r2SCAN run on Y₄RuPt₃ (P4/mmm) finished: shear modulus μ = 45.8 GPa, E-modulus = 122 GPa, Poisson's ratio = 0.33, mass density = 10.5 g/cc, modulus of hydrostatic compression = 121 GPa, universal anisotropy = 0.10
r2SCAN run on LaCo2Ge2 (I4/mmm) finished: shear modulus μ = 64.6 GPa, E-modulus = 161 GPa, Poisson's ratio = 0.24, mass density = 7.70 g/cc, modulus of hydrostatic compression = 104 GPa, universal anisotropy = 0.32
r2SCAN run on Ca₂Cu₃Ge₂ (C2/m) finished: shear modulus μ = 38.8 GPa, E-modulus = 98.5 GPa, Poisson's ratio = 0.27, mass density = 5.46 g/cc, modulus of hydrostatic compression = 70.4 GPa, universal anisotropy = 0.39
r²SCAN+rVV10 run on K6InTe4Cl (P63mc) finished: shear modulus μ = 10.0 GPa, E-modulus = 24.9 GPa, Poisson's ratio = 0.25, mass density = 3.39 g/cc, modulus of hydrostatic compression = 15.3 GPa, universal anisotropy = 0.50
r2SCAN run on SrMnGa₃ (Pm-3m) finished: shear modulus μ = 37.5 GPa, E-modulus = 92.6 GPa, Poisson's ratio = 0.23, mass density = 5.52 g/cc, modulus of hydrostatic compression = 57.8 GPa, universal anisotropy = 3.9
r²SCAN+U run on Ca₂Mn₂Si₄O₁₁(OH)₄·2H₂O (C2) finished: shear modulus μ = 45.2 GPa, E-modulus = 114 GPa, Poisson's ratio = 0.26, mass density = 2.87 g/cc, modulus of hydrostatic compression = 75.9 GPa, universal anisotropy = 0.40; vs experiment: Ca2Mn2Si4O11(OH)4(H2O)2 (ruizite): density = 2.89 g/cm³ (calculated from X-ray cell)
r²SCAN+U run on Tl2Ni(SO4)2·6H2O (P21/c) finished: shear modulus μ = 9.8 GPa, E-modulus = 26.6 GPa, Poisson's ratio = 0.35, mass density = 3.82 g/cc, modulus of hydrostatic compression = 29.3 GPa, universal anisotropy = 1.0
r2SCAN run on Ni₄Cu₄Zn (I4/mmm) finished: shear modulus μ = 75.0 GPa, E-modulus = 198 GPa, Poisson's ratio = 0.32, mass density = 9.23 g/cc, modulus of hydrostatic compression = 183 GPa, universal anisotropy = 1.5
r²SCAN+rVV10 run on YScSe3 (C2/m) finished: shear modulus μ = 33.5 GPa, E-modulus = 82.4 GPa, Poisson's ratio = 0.23, mass density = 4.76 g/cc, modulus of hydrostatic compression = 50.7 GPa, universal anisotropy = 0.13
r2SCAN run on Y₂CoSn₄ (Amm2) finished: shear modulus μ = 35.4 GPa, E-modulus = 91.1 GPa, Poisson's ratio = 0.29, mass density = 7.12 g/cc, modulus of hydrostatic compression = 70.1 GPa, universal anisotropy = 0.29
r2SCAN run on YScAl₆ (P-6m2) finished: shear modulus μ = 48.0 GPa, E-modulus = 120 GPa, Poisson's ratio = 0.25, mass density = 3.33 g/cc, modulus of hydrostatic compression = 78.1 GPa, universal anisotropy = 1.2
r²SCAN+U run on γ-Na₂UF₆ finished: shear modulus μ = 24.7 GPa, E-modulus = 63.8 GPa, Poisson's ratio = 0.29, mass density = 5.30 g/cc, modulus of hydrostatic compression = 50.4 GPa, universal anisotropy = 1.6; vs experiment: density = 5.06 g/cm³ (γ, orthorhombic, X-ray diffraction)
r2SCAN run on Ca₃RhO₆ (R-3) finished: shear modulus μ = 45.6 GPa, E-modulus = 121 GPa, Poisson's ratio = 0.32, mass density = 3.87 g/cc, modulus of hydrostatic compression = 112 GPa, universal anisotropy = 0.27
r2SCAN run on Zr₂ZnAs (P2₁/m) finished: shear modulus μ = 76.9 GPa, E-modulus = 193 GPa, Poisson's ratio = 0.25, mass density = 7.22 g/cc, modulus of hydrostatic compression = 129 GPa, universal anisotropy = 0.68
r2SCAN run on PrZr2F11 (Ibam) finished: shear modulus μ = 47.4 GPa, E-modulus = 121 GPa, Poisson's ratio = 0.27, mass density = 4.07 g/cc, modulus of hydrostatic compression = 84.0 GPa, universal anisotropy = 0.60
r2SCAN run on Hf₂RhAg₃ (P4mm) finished: shear modulus μ = 39.0 GPa, E-modulus = 107 GPa, Poisson's ratio = 0.38, mass density = 12.2 g/cc, modulus of hydrostatic compression = 145 GPa, universal anisotropy = 11
r2SCAN run on TbCo₄B₄ (P4₂/nmc) finished: shear modulus μ = 117 GPa, E-modulus = 301 GPa, Poisson's ratio = 0.29, mass density = 8.40 g/cc, modulus of hydrostatic compression = 236 GPa, universal anisotropy = 0.67
r2SCAN run on La₃Sc (Pm-3m) finished: shear modulus μ = 19.3 GPa, E-modulus = 47.9 GPa, Poisson's ratio = 0.24, mass density = 5.67 g/cc, modulus of hydrostatic compression = 30.4 GPa, universal anisotropy = 0.39
r2SCAN run on TiRhAu4 (Cm) finished: shear modulus μ = 39.9 GPa, E-modulus = 110 GPa, Poisson's ratio = 0.37, mass density = 15.5 g/cc, modulus of hydrostatic compression = 145 GPa, universal anisotropy = 1.1
r2SCAN run on CaMgIrSn (Cmc21) finished: shear modulus μ = 35.4 GPa, E-modulus = 90.6 GPa, Poisson's ratio = 0.28, mass density = 7.13 g/cc, modulus of hydrostatic compression = 67.8 GPa, universal anisotropy = 0.59
r²SCAN+U+rVV10 run on W4PCl11 (P1) finished: shear modulus μ = 8.4 GPa, E-modulus = 21.7 GPa, Poisson's ratio = 0.29, mass density = 4.82 g/cc, modulus of hydrostatic compression = 15.9 GPa, universal anisotropy = 5.9
r²SCAN+rVV10 run on Na2Ni(CN)4·3H2O (P-1) finished: shear modulus μ = 8.1 GPa, E-modulus = 21.9 GPa, Poisson's ratio = 0.35, mass density = 1.90 g/cc, modulus of hydrostatic compression = 21.6 GPa, universal anisotropy = 2.1
r2SCAN run on Y₃Mn₄Ge₄ (Immm) finished: shear modulus μ = 65.7 GPa, E-modulus = 157 GPa, Poisson's ratio = 0.20, mass density = 6.19 g/cc, modulus of hydrostatic compression = 86.7 GPa, universal anisotropy = 0.22
r2SCAN run on WNi₉Ga₂ (P4/mmm) finished: shear modulus μ = 102 GPa, E-modulus = 266 GPa, Poisson's ratio = 0.30, mass density = 10.5 g/cc, modulus of hydrostatic compression = 223 GPa, universal anisotropy = 0.75
r²SCAN+rVV10 run on C₆H₈N₂O₆ (P-1) finished: shear modulus μ = 8.3 GPa, E-modulus = 22.0 GPa, Poisson's ratio = 0.32, mass density = 1.72 g/cc, modulus of hydrostatic compression = 16.1 GPa, universal anisotropy = 12
r2SCAN run on NbV2B4 (Immm) finished: shear modulus μ = 232 GPa, E-modulus = 549 GPa, Poisson's ratio = 0.19, mass density = 6.19 g/cc, modulus of hydrostatic compression = 290 GPa, universal anisotropy = 0.10
r2SCAN run on La3Co2(CN)2N (I4/mmm) finished: shear modulus μ = 86.0 GPa, E-modulus = 221 GPa, Poisson's ratio = 0.28, mass density = 7.42 g/cc, modulus of hydrostatic compression = 169 GPa, universal anisotropy = 0.54
r2SCAN run on MgPd₁₄In (P4/mmm) finished: shear modulus μ = 48.5 GPa, E-modulus = 133 GPa, Poisson's ratio = 0.37, mass density = 11.1 g/cc, modulus of hydrostatic compression = 169 GPa, universal anisotropy = 1.3
r2SCAN run on GaSiO3 (P-31m) finished: shear modulus μ = 79.6 GPa, E-modulus = 205 GPa, Poisson's ratio = 0.28, mass density = 4.24 g/cc, modulus of hydrostatic compression = 152 GPa, universal anisotropy = 2.0
r2SCAN run on ZrS (P6₃/mmc) finished: shear modulus μ = 78.5 GPa, E-modulus = 200 GPa, Poisson's ratio = 0.27, mass density = 5.78 g/cc, modulus of hydrostatic compression = 145 GPa, universal anisotropy = 2.5
r2SCAN run on Ba2TmReO6 (Fm-3m) finished: shear modulus μ = 74.3 GPa, E-modulus = 193 GPa, Poisson's ratio = 0.30, mass density = 8.37 g/cc, modulus of hydrostatic compression = 161 GPa, universal anisotropy = 0.03
r2SCAN run on BaRhGe2 (Cmcm) finished: shear modulus μ = 31.3 GPa, E-modulus = 82.9 GPa, Poisson's ratio = 0.32, mass density = 7.01 g/cc, modulus of hydrostatic compression = 76.9 GPa, universal anisotropy = 0.30